formula & system & method & remark & result \\
\hline
wurtzite AlN with Mg on 25% of the cation sites and Ta on 12.5% of the cation sites & stress-free, one quasi-random Al30Mg12Ta6N48 cell, uniform polarization reversal through the layered hexagonal structure & DFT-LDA & not checked against measurements & switching barrier 45.1 meV per formula unit; energy of the reversed state relative to the start, with the dopants left in place -0.6 meV per formula unit; spontaneous polarization (half the charge switched along c) 122.1 μC/cm² \\
vacancy-compensated Y-doped Pca2₁ HfO2 (Y on 6.25% of cation sites, vacancies on 1.56% of O sites) with the dopants filling adjacent cation planes normal to b in turn & stress-free, Hf30Y2O63 cell, uniform polarization reversal with the polar and spacer layers swapping roles & DFT (PBEsol) & not checked against measurements; another path to the same state is lower & switching barrier 97.8 meV per formula unit \\
polar orthorhombic (Pca21) Hf0.5Zr0.5O2 with Ce on 6.25% of the cation sites & (111) film at +3% biaxial strain, one quasi-random Hf15Zr15Ce2O64 cell, lowest unconstrained path found for polarization reversal in 32 formula units & DFT-LDA & not checked against measurements & switching barrier 3.3 meV per formula unit \\
polar orthorhombic (Pca21) ZrO2 with Ge on 6.25% of the cation sites, with the dopants filling adjacent cation planes in turn, normal to the polar phase's b axis & stress-free, Zr30Ge2O64 cell, uniform polarization reversal through the tetragonal structure & HSE06 on r2SCAN+rVV10 geometries & not checked against measurements; the path passes a structure below both polar states & switching barrier 1.7 meV per formula unit \\
polar orthorhombic (Pca21) ZrO2 with Ce on 6.25% of the cation sites & (001) film at -3% biaxial strain, one quasi-random Zr30Ce2O64 cell, uniform polarization reversal with the polar and spacer layers swapping roles & r2SCAN meta-GGA & not checked against measurements & switching barrier 35.1 meV per formula unit; energy of the reversed state relative to the start, with the dopants left in place 0.0 meV per formula unit; spontaneous polarization (half the charge switched along c) 59.3 μC/cm² \\
polar Pca2₁ phase of ZrO2 with 12.5 cat.% Y and 12.5 cat.% Ta & stress-free, one quasi-random Zr24Y4Ta4O64 cell, uniform polarization reversal through the tetragonal structure & DFT-LDA & not checked against measurements & switching barrier 30.4 meV per formula unit; energy of the reversed state relative to the start, with the dopants left in place -1.3 meV per formula unit; spontaneous polarization (half the charge switched along c) 55.3 μC/cm² \\
polar orthorhombic (Pca21) Hf0.5Zr0.5O2 with Ge on 6.25% of the cation sites & (001) film at +1% biaxial strain, one quasi-random Hf15Zr15Ge2O64 cell, lowest unconstrained path found for polarization reversal in 32 formula units & DFT-LDA & not checked against measurements; the path passes a structure below both polar states & switching barrier 14.3 meV per formula unit \\
wurtzite Al0.75Sc0.25N with Ga on 16.7% of the cation sites & stress-free, one quasi-random Al28Sc12Ga8N48 cell, uniform polarization reversal through the layered hexagonal structure & r2SCAN meta-GGA & not checked against measurements & switching barrier 177.1 meV per formula unit; energy of the reversed state relative to the start, with the dopants left in place 4.7 meV per formula unit \\
Hf0.5Zr0.5O2:Al (Pca2₁, 6.25% cation-site substitution, 1.56% of O sites vacant for charge balance) & stress-free, one quasi-random Hf15Zr15Al2O63 cell, uniform polarization reversal with oxygen crossing the cation planes, through Pbcm & DFT (PBEsol) & not checked against measurements & switching barrier 140.3 meV per formula unit; energy of the reversed state relative to the start, with the dopants left in place 10.9 meV per formula unit; spontaneous polarization (half the charge switched along c) 71.6 μC/cm² \\
wurtzite-type AlN with lutetium substituted on 33.3% of the cation sites & (0001) film at +2% biaxial strain, one quasi-random Al32Lu16N48 cell, lowest unconstrained path found for polarization reversal in 48 formula units & r2SCAN meta-GGA & not checked against measurements & switching barrier 44.7 meV per formula unit \\
(Zn, Nb)-codoped w-GaN with Zn on 25% and Nb on 12.5% of cation sites & stress-free, one quasi-random Ga30Zn12Nb6N48 cell, uniform polarization reversal through the layered hexagonal structure & DFT-LDA & not checked against measurements & switching barrier 266.6 meV per formula unit; energy of the reversed state relative to the start, with the dopants left in place -2.8 meV per formula unit; spontaneous polarization (half the charge switched along c) 131.0 μC/cm² \\
HfO2:In (Pca2₁, 6.25% cation-site substitution, 1.56% of O sites vacant for charge balance) & stress-free, one quasi-random Hf30In2O63 cell, uniform polarization reversal through the tetragonal structure & r2SCAN meta-GGA & not checked against measurements & switching barrier 66.2 meV per formula unit; energy of the reversed state relative to the start, with the dopants left in place -1.3 meV per formula unit; spontaneous polarization (half the charge switched along c) 48.5 μC/cm² \\